{"compound": "tetragonal Au2CuAsTe4", "space_group": "I-42m, No. 121", "method": "hybrid DFT (HSE06)", "ΔHf [eV atom⁻¹]": -0.02}
{"compound": "fergusonite LaNbO4", "space_group": "C2/c", "method": "DFT (PBEsol)", "ΔHf [eV atom⁻¹]": -3.21}